| formula | space group | system | functional | remark | result | observed |
|---|---|---|---|---|---|---|
| ordered MgSe0.8S0.2 | Cmc21 | (010)-oriented surface | r²SCAN | - | surface energy γ 0.52 J/m^2 | - |
| Ge3AsP2 | C2/m | - | r2SCAN+rVV10 | - | E_f -0.03 eV atom⁻¹ | - |
| Mo3Mn3B4 | Amm2 | (122)-oriented surface | RPBE | on the MoB side of (122), next to B, Mn and Mo | RPBE dissociative adsorption energy of N2 (adjacent fragments) -1.62 eV | - |
| Rb2Be2Si2O7 | Pnn2 | - | r²SCAN | - | V/N 14.7 Å³ per atom | - |
| SbSiTe3 | R-3 | neutral Te vacancy | r2SCAN+rVV10 | - | change in net spin moment caused by a single vacancy 0.00 μB | - |
| Tb5As4Te | Immm | - | r²SCAN | - | V/N 25.7 Å³ per atom | - |
| TbFe4B | P6/mmm | - | r²SCAN | - | incompressibility 151 GPa | - |
| ordered Mg0.2Zn0.8O | P3m1 | (11-20)-oriented surface | r²SCAN | - | IP 5.89 eV | - |
| ordered SrZr0.75Ti0.25O3 | P-1 | - | r2SCAN+rVV10 | - | minimum energy spacing between the highest and second-highest valence bands near the band edge 0.01 eV; mh* along the lightest direction 2.54 m_e; effective hole mass mh* along the direction of largest mass 5.32 m_e; absolute VBM offset between spin channels 0.00 eV; separation ΔE between the top valence band and the next lower band at the hole band edge 0.11 eV | - |
| Tl2Hg3Se4 | C2/c | - | r2SCAN+rVV10 | - | elongation ratio of the Wulff shape 1.23; equilibrium crystal shape (ECS) flatness 1.17; dominant facet family's share of the equilibrium crystal shape (ECS) area 25 %; weighted surface energy of the Wulff shape 0.35 J/m^2; formation energy of a 5 nm nanoparticle -0.254 eV atom⁻¹; ECS sphericity 0.92 | - |
| Co8Ni23Ag | P4/mmm | - | r²SCAN | - | shear modulus μ 89 GPa; Young's modulus E 233 GPa | - |
| β-HfMo2O8 | C2/c | (001)-oriented surface | r²SCAN | - | surface energy γ 0.59 J/m^2 | - |
| PdF2-type MgF2 | - | - | r²SCAN | - | shear modulus μ 63 GPa; Young's modulus E 160 GPa | MgF2 (P42/mnm): shear modulus = 53.9 GPa, Young's modulus = 115 GPa |
| CaSc2O4 | Pnma | (001)-oriented surface | r²SCAN | - | non-dissociative H2O adsorption energy E_ads with the chosen functional -0.79 eV | - |
| Na2Ti2Sb2O | I4/mmm | - | r2SCAN+rVV10 | - | largest atom-resolved magnetic moment 0.52 μB; Js 0.00 T; absolute value of the spin polarization at EF 0.00 %; energy by which FM order is favored over the best competing order -24 meV per magnetic atom | - |
| Y2AgGa | Fm-3m | (331)-oriented surface | r²SCAN | - | surface energy γ 1.20 J/m^2 | - |